[rigid-ion Morse (force field)] BaSrO2 in P4/mmm: volume = 19.0 Å³/atom
[DFT-PBEsol] CaMnC2O6 in R-3: largest spin moment on one atom = 4.320 μB
[DFT-r2SCAN] rhombohedral nickel metasilicate in R-3, rhombohedral: volume = 8.7 Å³/atom
[HISS] rhombohedral KMg2Cd2Sb3 (potassium magnesium cadmium antimonide) in R-3m, rhombohedral: calculated band gap = 1.06 eV
[DFT-PBEsol] rhombohedral HgSc4Sb4S in R3m, rhombohedral (remark: doubtful): hole mass (harmonic mean over directions) = 1.050 m_e
[MACE-MPA-0 (machine-learned potential)] hexagonal intermetallic AuZn5 in P-62m, hexagonal: shear modulus (Hill average) = 24.49 GPa, Young's modulus (Hill average) = 67.15 GPa, elastic constant C11 = 124.6 GPa, elastic constant C12 = 69.18 GPa, elastic constant C13 = 76.51 GPa, elastic constant C33 = 94.65 GPa
[DFT-PBEsol] rhombohedral In2BAl2N5 in R3m, rhombohedral (remark: without LO-TO splitting): top optical phonon = 1112 cm-1
[DFT-HSE06] tetragonal MgPd5Se (magnesium palladium selenide) in P4/mmm, tetragonal, with the lattice vectors of MgPd5Te: density of states within about 0.2 eV of the Fermi level = 0.254 states/eV per atom